B2GP-PLYP-D3(BJ)//ωB97X-D3(BJ) predicts that BH(g) + e⁻ → B(g) + H⁻(g) (remark: not checked against measurements) has a thermodynamic threshold energy at 0 K of 2.89 eV.